formula; symmetry; theory; remark; formation energy [eV atom⁻¹]
MnV₂B₄; Immm; LDA; -; -0.65
AgCu₇; Fm3̄m; WC; -; 0.07
CoNi₇B₄; Cmm2; HSE06; doubtful; -0.22
La4PTe3; I4/mmm; r2SCAN; -; -1.83